formula; space group; system; theory; result
HfZr2VN4; C2, No. 5; alternating spin-up and spin-down (110) planes; r²SCAN+rVV10; magnetization M 0.0 μB per atom
PdCuAuIn; Pmmm, No. 47; -; LDA; "mean density of states in a window of roughly ±0.2 eV centred on EF 0.394 states/eV per atom; mean Fermi velocity ⟨vF⟩ 7.263 10⁵ m/s"
Ge8SiC7; P3m1, No. 156; under biaxial strain of +1.6% in the (0001) plane, other dimensions fixed; LDA; mean density of states in a window of roughly ±0.4 eV centred on EF 0.240 states/eV per atom
Mo2Al3; I4/mmm, No. 139; (001) biaxial strain, ε = -1.2%; r²SCAN; "mean density of states in a window of roughly ±0.2 eV centred on EF 0.492 states/eV per atom; energy relative to the unstrained structure 3.025 meV per atom; average in-plane normal stress (+ tensile, − compressive) -2.956 GPa"
Ta4Re; I4/m; at 5 GPa; v2-sregTM; calculated band gap 0.0 eV
RuPd2Si4; R-3m, No. 166; using the RuNi2Si4 cell parameters; HSE; calculated band gap 0.0 eV
WZn7; Fm-3m, No. 225; -; AM05; mean atomic volume 14 Å3/atom
WMo6; I4/mmm; -; EAM (force field); bulk modulus K 276 GPa
MoRu5; Cmmm, No. 65; (001) biaxial strain, ε = +2%; GGA-PBEsol; "mean density of states in a window of roughly ±0.2 eV centred on EF 1.082 states/eV per atom; energy relative to the unstrained structure 14.31 meV per atom; average in-plane normal stress (+ tensile, − compressive) 8.696 GPa"
Sn5SiGe6; P3m1, No. 156; -; GGA-PBEsol; heat of formation 0.1 eV per atom
Ti7C2N5; C2/m, No. 12; -; GFN1-xTB (tight binding); mean atomic volume 9 Å3/atom
Ba2PbTiO6; Fm-3m, No. 225; (001) biaxial strain, ε = +2%; vdW-DF-C09; "hole eff. mass (directional harmonic avg.) 1.259 m_0; energy relative to the unstrained structure 10.06 meV per atom; average in-plane normal stress (+ tensile, − compressive) 5.425 GPa"